{"compound": "amorphous SiO₂ with 4.1 OH per 100 Å² of surface", "system": "reaction SiMe(NMe2)3 → SiC7H21N3(H)* (in which the surface's O-H bond parts, with what it took from the surface in brackets; SiMe(NMe2)3 = tris(dimethylamino)(methyl)silane), 1.45 nm² supercell", "method": "r²SCAN+rVV10", "remark": "one patch of a glass that a learned potential made; the reference surface relaxed to a lower form; the slab has a lower form", "Bader charge of the reacting O atom at the transition state [e]": -1.50, "Bader charge of the reacting H atom at the transition state [e]": 0.58, "Bader charge of the reacting N atom at the transition state [e]": -1.45}
{"compound": "amorphous HfO2 with 6.7 OH per nm²", "system": "reaction O-H* + Ru(EtCp)2 → O-Ru(EtCp)* + EtCpH (Ru(EtCp)2 = bis(ethylcyclopentadienyl)ruthenium) at a full inhibitor layer of ethanol (bound by EtOH + OH* → C2H5O* + H2O; 5.9 per nm²), less one molecule per cell,, 1.19 nm² cell", "method": "r²SCAN+rVV10", "remark": "an unconfirmed saddle; one patch of a glass that a learned potential made", "Bader charge of the reacting O atom at the transition state [e]": -1.32, "Bader charge of the reacting H atom at the transition state [e]": 0.11, "Bader charge of the reacting Ru atom at the transition state [e]": 0.77, "Bader charge of the reacting C atom at the transition state [e]": -0.02}